DFT results

PtInSi (F-43m); SG4; volume per atom 19 Å^3/atom
Ag₂SnSTe₂ (P3m1); SG4; density of states within about 0.2 eV of the Fermi energy 0.591 states/eV per atom